a-InGaZnO4 (cooling rate 3 K/ps), In atom (with a share of the trapped electrons; neighbours O at 2.16, 2.22, 2.24, 2.27 and 2.36 Å; nearest metal Ga at 2.76 Å; 4.39 Å from the defect) at interstitial H (charge -1; as a hydroxyl; nearest metals Zn at 2.3 Å, Zn at 2.5 Å, In at 2.6 Å, In at 2.6 Å and Ga at 3.0 Å) | LAK on r²SCAN geometries (remark: such values missed their lab check, which had only other elements; a learned potential made the glass; it may ionize in a larger cell; metals trap two of the electrons, and in HSE06 such forms are almost never as stable as charge +1) | ¹¹⁵In quadrupole coupling C_Q (eQV_zz/h) 137 MHz | quadrupolar asymmetry parameter ηQ 0.77